Ta₇Ni₆ (R3̄m), (101̄1) facet, 8.3 Å thick | MACE-MPA-0 (machine-learned potential) | surface energy: 2.69 J/m²